Computed values

Formula, Theory, Remark, Result
amorphous Ni80Pd20, DFT-r2SCAN, a learned potential made the glass, mass density (ρ) 9.633 g cm⁻³; mean coordination number 12.2; mean bond length 2.538 Å; per-atom formation energy 0.120 eV per atom
Ge32Te53Se15 glass, r2SCAN with HSE06's shift, "a learned potential made the glass; this method failed a lab check: Tauc gap, between like materials", computed Eg (Tauc) 0.615 eV
58.4HfO2·33.5SiO2·8.1Ta2O5 glass, DFT-r2SCAN, a learned potential made the glass, static dielectric constant 11.7
amorphous Ge25Ga16Se59, r2SCAN+rVV10, a learned potential made the glass, mass density (ρ) 4.649 g cm⁻³; Young's modulus E 28.2 GPa; mean coordination number 2.96; mean bond length 2.440 Å; per-atom formation energy -0.340 eV per atom
Si0.66B0.34O0.579N0.834 glass, r2SCAN with HSE06's shift, a learned potential made the glass, computed Eg (Tauc) 4.75 eV; n at 633 nm 1.793
47.9ZnO·29.8SiO2·16SnO2·6.4Al2O3 glass, DFT-r2SCAN, a learned potential made the glass, static dielectric constant 10.6
56.2ZnO·31.5HfO2·12.4In2O3 glass, DFT-r2SCAN, a learned potential made the glass, static dielectric constant 15.8
Ge47Te29Se15S9 glass, DFT-r2SCAN, a learned potential made the glass, static dielectric constant 21.3